Calculations on Na3Al3(BO3)4 (I-43d, cubic) with r²SCAN (remark: without LO-TO splitting) yield a top zone-centre optical mode of 1420 cm^-1.
Calculations on Ra2AgBi (Fm-3m, cubic) with r²SCAN yield a calculated density of 7.90 g/cc, a decomposition energy (negative if stable) of 54 meV atom⁻¹ and a cohesive energy Ec of 2.70 eV/atom.
With PBEsol, harmonic, we obtain for ZrPdSb (P6_3mc, hexagonal) (element: Sb) a PBEsol frequency of the lowest zone-center optical mode (imaginary given as negative) of 70 cm^-1, a highest Γ-point phonon frequency without LO-TO splitting (PBEsol) of 196 cm^-1, a PBEsol-calculated frequency of the lowest-lying cell-doubling phonon (negative for an unstable mode) of 58 cm^-1, a largest imaginary phonon frequency from PBEsol (shown as negative, 0 if none) of 0 cm^-1, an upper edge of the PBEsol phonon spectrum of 212 cm^-1 and an average phonon frequency (PBEsol) of 129 cm^-1.
Calculations on Zr2Rh (Fddd, orthorhombic) with r²SCAN yield a volume per atom of 20 Å³/atom.
With r2SCAN+rVV10 with independent particles and r2SCAN+rVV10's gap, we obtain for Ge2As2Te (Cc, monoclinic) an ion-clamped dielectric constant within the independent-particle approximation (IPA) of 16.96 and a polarization anisotropy of the absorption onset of 0.06 eV.
With r2SCAN with independent particles and G0W0's gap, where absorption reaches 1 per μm, we obtain for rock salt LiCl (Fm-3m, cubic) (gap: G0W0, wavelength: 157, thickness: 500) a photon energy at which the absorption coefficient reaches 1 μm⁻¹ of 9.56 eV.
With r2SCAN+U, we obtain for LiMn2FeO6 (R3, rhombohedral) a total magnetic moment per atom of 0.1 μB/atom.
Calculations on LuCoC (P4_2/mmc, tetragonal) with r²SCAN yield a fraction of incident solar radiation absorbed by a flat surface of 52 %, a plasmonic figure of merit −ε′/ε″ at 633 nm of 0.00, a spectral reflectance at 633 nm of 51 % and a visible light transmittance of a film 10 nm thick of 29 %.
Calculations on LiSm (Pm-3m, cubic) with r²SCAN yield a calculated density of 4.77 g/cc and a total DOS at the Fermi energy of 1.03 per eV per atom.
Calculations on RbAu5 (P6/mmm, hexagonal) with r2SCAN+rVV10 yield a calculated density of 13.78 g/cc, a decomposition energy (negative if stable) of -39 meV atom⁻¹, a cohesive energy Ec of 3.50 eV/atom and a total DOS at the Fermi energy of 0.21 per eV per atom.
Calculations on NaTaWB6 (R3m, rhombohedral) with GGA-PBEsol yield a ρ(300 K) for 8 nm × 8 nm wire of 47.9 μΩ cm.
Calculations on YH3 (Pm-3n, cubic) with r²SCAN yield a calculated density of 4.35 g/cc and a cohesive energy Ec of 3.43 eV/atom. In the lab, YH3 (hexagonal, P-3c1) shows a density of 3.946 g/cm³.